| Compound | Space group | System | Method | Remark | Result |
|---|---|---|---|---|---|
| wurtzite AlN | No. 186 | Na replacing Al (NaAl), spin-polarized, total moment 1 μB at charge state -1 and 0 μB at charge state -2 | DD-r2SCAN + one-dimensional multiphonon theory with HSE06 coupling | from an extrapolated curve; other routes probably dominate; such values missed their lab check badly, and real capture can be far faster | direct multiphonon capture cross-section at 300 K (hole capture at charge -2) 6.6e-21 cm² |
| bixbyite In2O3 | Ia-3 | Ag on In's site, on the In site with 6 O neighbours at a mean 2.19 Å, net spin 0 μB at charge 0 and 1 μB at charge -1 | DD-r2SCAN + one-dimensional multiphonon theory with HSE06 coupling | the host also self-traps holes; other routes probably dominate; such values missed their lab check badly, and real capture can be far faster | direct multiphonon capture cross-section at 300 K (hole capture at charge -1) 9.6e-19 cm² |
| 4H-SiC | No. 186 | pair made of Sc replacing Si and Sc replacing Si (ScSi–ScSi), Si_k–Si_k site pair, M(q = 0) = 0 μ_B, M(q = -1) = 1 μ_B, with the q = -1 state metastable | HSE06 + one-dimensional multiphonon theory | the spin is unsure; may be a broken-symmetry spin state; from an extrapolated curve; near or past the s-wave limit, so it only shows fast capture; such values missed their lab check badly, and real capture can be far faster | direct multiphonon capture cross-section at 300 K (hole capture at charge -1) 2e-13 cm²; direct multiphonon capture cross-section at 150 K (hole capture at charge -1) 3.6e-13 cm²; direct multiphonon capture cross-section at 450 K (hole capture at charge -1) 1.4e-13 cm²; direct multiphonon capture coefficient at 300 K (hole capture at charge -1) 1.8e-06 cm³/s; activation energy of the capture cross-section near 300 K (hole capture at charge -1) -0.02 eV |
| alpha-Al2O3 | R-3c | As on Al's site, net spin 1 μB at charge +1 and 0 μB at charge 0 | HISS + one-dimensional multiphonon theory with HSE06 coupling | one charge is never the lowest (negative U); other routes probably dominate; such values missed their lab check badly, and real capture can be far faster | direct multiphonon capture cross-section at 300 K (electron capture at charge +1) 3.4e-24 cm² |
| beta-Si$_3$N$_4$ | No. 176 | pair made of B replacing Si and a Si-on-N antisite (BSi–SiN), N site type: 3 × Si at mean 1.73 Å, spin polarization 1 μB at q = +1 and 0 μB at q = 0 | DD-r2SCAN + one-dimensional multiphonon theory with HSE06 coupling | the same atoms are lower as another defect; from an extrapolated curve; such values missed their lab check badly, and real capture can be far faster | direct multiphonon capture cross-section at 300 K (hole capture at charge 0) 3.6e-19 cm² |
| Si-I | - | pair made of an Au substitutional and a C interstitial defect (Au$_{\mathrm{Si}}$–C$_{\mathrm{i}}$), spin-polarized, total moment 0 μB at charge state -1 and 1 μB at charge state -2 | HISS + one-dimensional multiphonon theory with HSE06 coupling | the same atoms are lower as another defect; the spin is unsure; may be a broken-symmetry spin state; such values missed their lab check badly, and real capture can be far faster | direct multiphonon capture cross-section at 300 K (electron capture at charge -1) 3.1e-17 cm² |
| monoclinic HfO$_2$ | - | pair made of Sn replacing Hf and a H interstitial defect (Sn$_{\mathrm{Hf}}$–H$_{\mathrm{i}}$), spin magnetic moments of 1 and 0 μB in charge states 0 and -1, respectively, metastable in charge state -1 | DD-r2SCAN + one-dimensional multiphonon theory with HSE06 coupling | one charge is never the lowest (negative U); such values missed their lab check badly, and real capture can be far faster | direct multiphonon capture cross-section at 300 K (electron capture at charge 0) 4.9e-16 cm² |